DFT results

Crystal, System, Functional, Remark, "log10 of the net rate per site in s⁻¹ at 150 °C, for this reaction in the absence of competing ones", "log10 of the net rate per site in s⁻¹ at 250 °C, for this reaction in the absence of competing ones", "log10 of the net rate per site in s⁻¹ at 350 °C, for this reaction in the absence of competing ones", "log10 of the net rate per site in s⁻¹ at 450 °C, for this reaction in the absence of competing ones"
low-cristobalite SiO2(101) carrying 4.9 single (non-geminal) silanols per nm², "reaction C3H9OSi* + H* → C3H10OSi at a full inhibitor layer of (dimethylamino)trimethylsilane (bound by SiMe3(NMe2) + H* → SiC3H9* + C2H7N; 2.5 per nm²), 1.63 nm² cell", transition-state theory on rev-vdW-DF2//r2SCAN+rVV10, r2SCAN+rVV10 missed its lab check on layers' densities and losses; no saddle was found, -37.7, -27.0, -19.7, -14.5